Simulation summary

We ran PBEsol on r²SCAN+rVV10 geometries on a shorted capacitor of polar (Pca21) Hf0.5Zr0.5O2 (001) between Cr(110) electrodes (8 cation planes thick, ordered alloy, bcc Cr strained to fit the film, abrupt single-domain model, polarization counted from cubic fluorite) (remark: the same calculation in r2SCAN+rVV10 missed its lab check; the electrode is strained by up to 5.4%; includes any change in the interface's bonding) and found that its change in electron Schottky barrier height on polarization reversal (P away from minus toward the electrode) is -0.29 eV.
We ran HSE06 on the N-decorated V_O near the interface of La-doped HfO₂/SiO₂ on Si(001) (0.2 Å into the amorphous HfO2 from interface 2, the first interface of SiO2 with HfO2) (remark: one site in one model; this method missed its lab check) and found that its isotropic HFCC (14N) of the atom with the largest spin population, charge state 0 is 21.3 MHz.
When W-site Ti in amorphous W₅₀Si₂₀N₃₀ (mean over sites) is calculated with RPBE on r²SCAN geometries (remark: not checked against measurements; a learned potential made the glass), the substitutional energy with respect to bulk titanium and bulk tungsten is -1.85 eV.
We ran HSE06 on K_{Ge} in zinc-blende GeSi (remark: a charge may not be stable; a further charge may be stable) and found that its most positive stable charge is 1 e.
When C_{P} in InP (charge -1) is calculated with r²SCAN + T-matrix (remark: not checked against measurements; the defect's scattering is probably a little low; a charged defect's resonance can depend on the cell's size), the lowest resonant phonon-scattering frequency, sharp or broad, from the scattering phase shifts is 3.0 THz.
We ran r2SCAN on a free-standing 0.37 nm thick (010) film of Ni₂Si (Pnma, #62) (2 atomic layers, 300 K, current along [100]) (remark: not checked against measurements) and found that its ballistic conductance per unit width for a Fermi level shift of -0.2 eV is 6.06 G₀/nm, its ballistic conductance per unit width for a Fermi level shift of -0.1 eV is 6.60 G₀/nm, its ballistic conductance per unit width for a Fermi level shift of +0.1 eV is 7.13 G₀/nm and its ballistic conductance per unit width for a Fermi level shift of +0.2 eV is 5.95 G₀/nm.
When a single In_Al defect 2.9 Å beneath the Al-terminated NiAl(100) surface is calculated with r²SCAN+rVV10 on rescaled rev-vdW-DF2 geometries (remark: the same calculation in rev-vdW-DF2 missed its lab check on pure metals), the segregation energy E_seg with respect to the same type of site at a depth of 5.7 Å (negative if this site is favoured) is -0.20 eV.
We ran r²SCAN+rVV10 on rescaled PBEsol geometries on the step along [010] on the (100) surface of Ni (Fm-3m, #225) (unreconstructed, one layer high, from the vicinal (401) surface with terraces 6.9 Å wide) (remark: this method missed its lab check) and found that its ledge formation energy per edge repeat unit is 381 meV and its ledge energy per unit length is 109.9 meV/Å.
We ran RPBE at r²SCAN's lattice on the Si_{Al}–Te_{As} center in AlAs (charge 0, C3v symmetry, local vibrational mode: the 3rd highest of 3, in a phonon gap) (remark: its lab check passed, but had no case like this) and found that its harmonic wavenumber for a supercell of 64 lattice sites with single-k-point sampling is 245 cm-1.
When the F_{O}–Ti_{Hf} center in m-HfO₂ (on the O site with 3 Hf neighbours at a mean 2.08 Å, net spin 0 μB at charge +1 and 1 μB at charge 0, in a metastable form at charge 0) is calculated with DD-r²SCAN + one-dimensional multiphonon theory with HSE06 coupling (remark: other routes probably dominate; depends on where the coupling is taken; such values missed their lab check badly, and real capture can be far faster), the direct NMP electron capture cross section, 300 K, charge state +1 is 4.5e-19 cm².
We ran r2SCAN on nitrogen vacancy near the interface of (0001)-oriented GaN with Al₂SiO₅ (3.5 Å into the GaN from interface 2, the N face, (000-1), of GaN against Al2SiO5, at a site bonded to 4 Ga, Fermi level at the VBM of GaN, against N2 molecules) (remark: one site in one model; not checked against measurements) and found that its formation energy of the defect with charge q = +1 is 1.41 eV, its formation energy of the defect with charge q = 0 is 4.01 eV and its formation energy of the defect with charge q = -1 is 6.53 eV.
We ran r²SCAN+rVV10 on (001)-oriented polar orthorhombic Hf₀.₅Zr₀.₅O₂ (space group Pca2_1) between short-circuited titanium-terminated TiN(111) electrodes (8 cation planes thick, ordered alloy, rock-salt TiN strained to fit the film, abrupt single-domain model, polarization counted from cubic fluorite, with Ta in place of all the outermost cations and 1/2 O added for each outermost cation at its top interface, polarized away from the top interface, at the interface that the polarization points away from) (remark: not checked against measurements; the film became distorted at an interface; the film reconstructed here) and found that its N_contacts/A for O(film)–Ti(electrode) is 34.1 per nm², its shortest distance from a film oxygen atom to an electrode titanium atom is 2.04 Å, its mean interfacial bond length between film O and electrode Ti is 2.15 Å, its N_contacts/A for Ta(film)–Ti(electrode) is 22.7 per nm², its shortest distance from a film tantalum atom to an electrode titanium atom is 2.83 Å and its mean interfacial bond length between film Ta and electrode Ti is 3.17 Å.